Relaxed structures from a DFT study of As on Ga's site next to Cu on Ga's site in GaAs (F-43m)

They can include metastable forms, forms that only their symmetry keeps from distorting, and reference structures, such as a clean host or a free molecule. Many lattices were held, and may come from another functional. Learned potentials proposed many of the starting structures, and made any amorphous part.

A supercell with the defect (109 As, 1 Cu and 106 Ga atoms), relaxed in r2SCAN:
216
Lattice="0 0 -17.0037 17.0042 0 0 0 -17.0043 0" pbc="T T T"
Ga 14.19 -14.178 -16.994
Ga 5.661 -5.662 -17
Ga 2.839 -2.839 -16.965
As 1.454 -15.574 -15.55
As 7.091 -15.586 -15.588
As 12.731 -15.587 -15.613
As 4.247 -12.758 -15.583
As 9.919 -12.754 -15.591
As 15.582 -12.737 -15.587
As 1.417 -9.915 -15.587
As 7.083 -9.922 -15.588
As 12.751 -9.918 -15.59
As 4.25 -7.087 -15.588
As 9.921 -7.084 -15.587
As 15.585 -7.084 -15.59
As 1.415 -4.265 -15.589
As 7.085 -4.254 -15.587
As 12.763 -4.245 -15.582
As 4.269 -1.42 -15.585
As 9.909 -1.417 -15.582
As 15.572 -1.423 -15.603
Ga 14.148 -16.947 -14.172
Ga 5.676 -14.173 -14.174
Ga 11.335 -14.171 -14.174
Ga 16.959 -14.146 -14.151
Ga 2.832 -11.332 -14.172
Ga 8.505 -11.338 -14.173
Ga 14.161 -11.326 -14.162
Ga 5.671 -8.504 -14.17
Ga 11.335 -8.502 -14.171
Ga 17.001 -8.5 -14.172
Ga 2.841 -5.678 -14.163
Ga 8.506 -5.671 -14.169
Ga 14.166 -5.671 -14.173
Ga 0.039 -2.839 -14.165
Ga 5.682 -2.847 -14.159
Ga 11.33 -2.835 -14.178
Ga 8.502 -0.005 -14.166
Ga 2.866 -0.049 -14.138
As 4.25 -15.582 -12.754
As 9.919 -15.587 -12.755
As 1.421 -12.758 -12.757
As 7.085 -12.754 -12.754
As 12.749 -12.753 -12.753
As 4.251 -9.92 -12.753
As 9.918 -9.919 -12.754
As 15.587 -9.917 -12.753
As 1.416 -7.087 -12.754
As 7.086 -7.086 -12.753
As 12.753 -7.085 -12.752
As 4.253 -4.255 -12.751
As 9.92 -4.251 -12.752
As 15.583 -4.239 -12.766
As 12.763 -1.418 -12.768
As 15.583 -15.585 -12.739
As 1.419 -1.42 -12.735
As 7.086 -1.418 -12.748
Ga 11.343 -17 -11.339
Ga 2.83 -14.173 -11.328
Ga 8.505 -14.171 -11.334
Ga 14.158 -14.16 -11.322
Ga 5.669 -11.337 -11.335
Ga 11.334 -11.335 -11.333
Ga 16.998 -11.339 -11.336
Ga 2.834 -8.504 -11.333
Ga 8.504 -8.502 -11.334
Ga 14.168 -8.502 -11.336
Ga 0.003 -5.662 -11.343
Ga 5.673 -5.671 -11.331
Ga 11.338 -5.666 -11.333
Ga 2.845 -2.847 -11.322
Ga 8.508 -2.834 -11.33
Ga 14.172 -2.828 -11.333
Ga 5.671 -0.005 -11.333
Ga 17.001 0 -11.318
As 1.416 -15.586 -9.914
As 7.085 -15.587 -9.919
As 12.752 -15.588 -9.914
As 4.25 -12.754 -9.919
As 9.919 -12.753 -9.919
As 15.587 -12.753 -9.915
As 1.416 -9.922 -9.921
As 7.085 -9.919 -9.919
As 12.752 -9.917 -9.92
As 4.251 -7.086 -9.918
As 9.92 -7.084 -9.918
As 15.588 -7.084 -9.928
As 1.417 -4.254 -9.919
As 7.087 -4.251 -9.917
As 12.754 -4.247 -9.919
As 4.256 -1.418 -9.919
As 9.924 -1.415 -9.92
As 15.585 -1.417 -9.913
Ga 8.508 -17.001 -8.496
Ga 5.67 -14.171 -8.5
Ga 11.333 -14.17 -8.494
Ga 16.991 -14.179 -8.489
Ga 2.831 -11.338 -8.499
Ga 8.503 -11.336 -8.501
Ga 14.165 -11.335 -8.5
Ga -0.001 -8.502 -8.501
Ga 5.67 -8.503 -8.5
Ga 11.336 -8.5 -8.499
Ga 2.835 -5.671 -8.498
Ga 8.507 -5.665 -8.497
Ga 14.174 -5.671 -8.505
Ga 0.001 -2.84 -8.499
Ga 5.674 -2.834 -8.496
Ga 11.345 -2.823 -8.49
Ga 2.838 -0.005 -8.503
Ga 14.168 0.001 -8.484
As 4.249 -15.587 -7.085
As 9.927 -15.592 -7.077
As 15.584 -15.588 -7.072
As 1.413 -12.754 -7.085
As 7.086 -12.753 -7.086
As 12.755 -12.751 -7.086
As 4.25 -9.919 -7.086
As 9.919 -9.918 -7.085
As 15.587 -9.922 -7.083
As 1.417 -7.084 -7.083
As 7.086 -7.084 -7.085
As 12.752 -7.082 -7.086
As 4.252 -4.251 -7.084
As 15.585 -4.257 -7.092
As 9.921 -4.247 -7.083
As 1.422 -1.417 -7.096
As 7.084 -1.415 -7.08
As 12.755 -1.415 -7.071
Ga 5.665 -17 -5.661
Ga 2.83 -14.171 -5.67
Ga 8.51 -14.17 -5.671
Ga 5.671 -11.335 -5.671
Ga 11.334 -11.34 -5.67
Ga 16.998 -11.349 -5.657
Ga 2.833 -8.502 -5.669
Ga 8.505 -8.5 -5.668
Ga 14.168 -8.503 -5.669
Ga 5.671 -5.666 -5.667
Ga 11.344 -5.657 -5.66
Ga 17.002 -5.661 -5.669
Ga 2.826 -2.835 -5.675
Ga 8.514 -2.823 -5.659
Ga 14.208 -2.817 -5.654
Ga 16.972 -0.057 -5.663
Ga 11.381 -16.97 -5.623
Ga 14.125 -14.201 -5.644
As 1.391 -15.587 -4.274
As 7.09 -15.588 -4.252
As 4.251 -12.753 -4.255
As 1.414 -9.918 -4.253
As 7.084 -9.917 -4.252
As 12.753 -9.921 -4.251
As 4.252 -7.085 -4.251
As 9.919 -7.082 -4.252
As 15.585 -7.083 -4.254
As 7.085 -4.247 -4.25
As 12.751 -4.234 -4.253
As 12.822 -15.629 -4.182
As 9.918 -12.751 -4.249
As 15.578 -12.772 -4.246
As 1.422 -4.246 -4.241
As 4.236 -1.418 -4.241
As 9.933 -1.415 -4.249
As 15.52 -1.357 -4.232
Ga 2.832 -16.947 -2.857
Ga 11.36 -14.201 -2.879
Ga 16.904 -2.825 -2.921
Ga 0.01 -14.178 -2.815
Ga 5.682 -14.16 -2.847
Ga 2.842 -11.326 -2.843
Ga 8.504 -11.335 -2.839
Ga 14.17 -11.346 -2.834
Ga 5.669 -8.502 -2.836
Ga 11.335 -8.503 -2.836
Ga 17 -8.5 -2.839
Ga 2.831 -5.672 -2.839
Ga 8.499 -5.67 -2.83
Ga 14.155 -5.665 -2.849
Ga 5.672 -2.828 -2.833
Ga 11.351 -2.816 -2.796
Ga 8.52 0.001 -2.837
Cu 14.169 -0.019 -2.837
As 15.483 -15.628 -1.521
As 12.774 -1.356 -1.485
As 4.265 -15.585 -1.421
As 9.932 -15.588 -1.421
As 7.089 -12.753 -1.417
As 12.758 -12.772 -1.426
As 1.417 -12.737 -1.422
As 4.251 -9.917 -1.417
As 9.921 -9.922 -1.417
As 15.584 -9.918 -1.42
As 1.414 -7.084 -1.419
As 7.077 -7.084 -1.417
As 12.75 -7.083 -1.419
As 9.912 -4.256 -1.419
As 4.238 -4.238 -1.422
As 15.577 -4.249 -1.428
As 1.401 -1.423 -1.432
As 7.091 -1.417 -1.419
Ga 14.083 -2.824 -0.101
As 16.979 -16.944 -0.026
Ga 8.515 -14.179 -0.013
Ga 2.853 -14.147 -0.046
Ga 0 -11.323 0
Ga 5.668 -11.339 -0.006
Ga 11.347 -11.349 -0.006
Ga 2.832 -8.5 -0.003
Ga 8.503 -8.502 -0.001
Ga 14.166 -8.5 -0.005
Ga 11.335 -5.661 -0.002
Ga 16.989 -5.669 -0.016
Ga 8.506 -2.84 0.001
Ga 11.342 -0.056 -0.033
Ga 5.686 0 -0.003
